Simulation summary

With transition-state theory on r²SCAN+rVV10 (no better than guessing on published processes), we obtain for the initial uptake of bis(ethylcyclopentadienyl)ruthenium with no inhibitor on bare Co(0001) versus methylated amorphous SiO2 (a model of SiOCH), with 2.8 Si-CH3 and 1.4 OH per nm² (precursor at 10 Pa) (remark: this method missed its lab check on sticking probabilities; first steps on ideal surfaces, not a film's selectivity; one patch of a glass that a learned potential made; the limits are for a further step that takes 1 s or no time; the slab may have a lower form; this approach missed its lab check on selectivity; uptake on Co(0001) may be too high; uptake on SiOCH may be too high) a lower limit of log10 of the uptake rate on Co(0001) over that on SiOCH (150 °C) of 18.8 and a upper limit of log10 of the uptake rate on Co(0001) over that on SiOCH (150 °C) of 22.8.
With RPBE, we obtain for cluster of 6 Ru atoms on Ru(0001) (most stable cluster geometry obtained, surface reaction not included) (remark: the same calculation in r2SCAN+rVV10 missed its lab check) a binding energy per atom against isolated adatoms (positive if bound) of 0.48 eV, an energy to detach one atom as an isolated adatom of 0.82 eV, an energy per atom relative to the bulk metal of 0.71 eV, a binding energy per atom against free atoms (positive if bound) of 5.27 eV and an energy to split into adsorbed clusters of 3 and 3 atoms of 1.09 eV.
With harmonic transition-state theory on rev-vdW-DF2, we obtain for C2H5* → CH3* + CH2* on Ir(111) (remark: this method missed its lab check on barriers) a log10 of the forward rate constant in s⁻¹ (200 °C) of -1.2, a log10 of the forward rate constant in s⁻¹ (300 °C) of 1.3, a log10 of the forward rate constant in s⁻¹ (400 °C) of 3.1 and a log10 of the backward rate constant in s⁻¹ (300 °C, per site at unit coverages) of 1.0.
Calculations on an O atom (bonded to 2 In, 1 Ga and 1 Zn at 1.85 to 2.31 Å) in low-density amorphous structure of InGaZnO4 at 4.75 grams per cubic centimetre (pristine, quenched model 4) with HSE06 on r²SCAN geometries (remark: such values missed their lab check; a learned potential made the glass) yield a quadrupole coupling C_Q of ¹⁷O of 2.53 MHz.
With r2SCAN, we obtain for the Ag_Co defect in cobalt silicide CoSi2 (Fm-3m, No. 225) (remark: not checked against measurements) a formation energy relative to that of Ag's most stable site (extreme Co-rich limit, where a native defect costs no energy) of 0.00 eV, a formation energy relative to that of Ag's most stable site (extreme Si-rich limit, where a native defect costs no energy) of 0.00 eV and a formation energy relative to that of Ag's most stable site (chemical potentials midway between their two extremes) of 0.00 eV.
With RPBE on rev-vdW-DF2 geometries, we obtain for Pb adatom on a free-standing 1H-TaS2 monolayer containing a single top-layer S vacancy (remark: not checked against measurements) a barrier to pass through the sheet from where it lands (from above) of 5.90 eV and a barrier to pass through the sheet from where it lands (from below) of 5.42 eV.
Calculations on an F atom (bonded to C; one of 5 alike) of intact adsorbed hexafluoroacetylacetone (enol) on hydroxylated monoclinic HfO2(-111), with 2.3 terminal OH and 2.3 bridging OH per nm² (coverage 0.76 per nm²) with HSE06 ΔSCF on r²SCAN+rVV10 geometries (remark: not checked against measurements; at best metastable, as a reacted form is lower; a bond of the surface opens) yield a core-level F 1s binding-energy shift (relative to F bonded to C in gaseous Hhfac, 1.34 Å from its heavy neighbour) of -0.96 eV.
Calculations on ZrO2:C (Pca2₁, C on 6.25% of cation sites) (zero stress, single Zr30C2O64 SQS, lowest-energy unconstrained switching path found, 32 f.u. reversed) with r2SCAN (remark: not checked against measurements) yield a switching barrier of 45.5 meV per formula unit.
Calculations on a Zn atom (bonded to 4 O; 3.32 Å from the defect) at interstitial H (charge -1; as a hydroxyl; nearest metals Zn at 2.5 Å, Ga at 2.9 Å, In at 2.9 Å, Ga at 2.9 Å and In at 3.0 Å) in amorphous indium gallium zinc oxide with an atomic ratio of In:Ga:Zn = 3:1:2 with HSE06 on r²SCAN geometries (remark: such values missed their lab check; a learned potential made the glass; it may ionize in a larger cell; metals trap two of the electrons, and in HSE06 such forms are almost never as stable as charge +1) yield a quadrupole coupling C_Q of ⁶⁷Zn of 32.7 MHz.
Calculations on the reaction Ni(cyclo[C(CHCH3)CHCHCHCH])* → Ni* + cyclo[C(CHCH3)CHCHCHCH]* on Ni/Si-terminated NiSi(111) with rev-vdW-DF2 (remark: this method missed its lab check; the saddle has no imaginary mode on a rigid slab; the surface itself rearranges; the saddle is mainly another motion than the bond's breaking) yield an activation barrier from the adsorbed reactant of 1.00 eV.
Calculations on the Pd_Zr defect in ferroelectric orthorhombic ZrO2 with DD-RSH-CAM yield a distance from the Pd atom to its nearest neighbour, O (charge -4) of 2.04 Å and a displacement of the Pd atom from the lattice site (charge -4) of 1.19 Å.
With r²SCAN on r²SCAN+rVV10 geometries, we obtain for Si impurity replacing Zr at the 180° DW on (100) in the polar o-phase (Pca2_1) of ZrO2 (defect of charge 0 at (0, 0, 0) in paraelectric parent coordinates, one per 51 Å² of wall, tetragonal pattern unreversed, polar layers unshifted, oxygen staying within its cation tetrahedron as the wall advances) (remark: not checked against measurements; depends on the cell's width) a barrier for the same area of wall without the defect of 0.182 eV.
With r²SCAN+rVV10, we obtain for vacancy-compensated Sc-doped HfO2 (monoclinic, P21/c) with 12.5% Sc on cation sites and 3.12% vacancies on O sites (zero pressure, one Hf28Sc4O62 SQS) (remark: not checked against measurements) a computed band gap (counting any defect levels) of 3.9 eV.
Calculations on the reaction Hf(py)2* + 4 F* → Hf vacancy + HfF4(py)2(g) (py = pyridine) at a top Hf atom (originally bonded to 6 F) on HfF4(100) (1.52 nm² cell) with ωB97M-V//r²SCAN+rVV10 (remark: not checked against measurements; a state may be metastable) yield a desorption energy of the etch product of 4.44 eV.
Calculations on the reaction [C2H3O2]* + MoO2Br2 → Br* + [C2H3O2]MoO2Br* at a full inhibitor layer of acetic acid (bound by AcOH + OH* → C2H3O2* + H2O; 5.4 per nm²) on amorphous Al2O3 with 7.2 OH per nm² (1.11 nm² cell, gas at 10 Pa) with transition-state theory on r²SCAN+rVV10 (remark: not checked against measurements; a chelated product may be lower; from a constrained structure, not a true saddle; includes a rearrangement of the surface; one patch of a glass that a learned potential made; other bonds change too; the product can fall back, so it assumes a further step that takes 1 s; the reference layer relaxed to a lower form; the slab has a lower form; with estimated vibrations) yield a log10 of the net rate per site in s⁻¹, ignoring competing reactions (250 °C) of -15.3, a log10 of the net rate per site in s⁻¹, ignoring competing reactions (400 °C) of -14.9 and a log10 of the net rate per site in s⁻¹, ignoring competing reactions (550 °C) of -14.7.
Calculations on Al–vacancy pair on the Ni sublattice in intermetallic NiAl (Pm-3m, No. 221) with PBEsol + transition-state theory with r²SCAN vibrations (remark: the same calculation in r2SCAN missed its lab check on diffusion in compounds) yield a log10 of the defect's own diffusion coefficient in cm²/s at 300 °C of -22.1.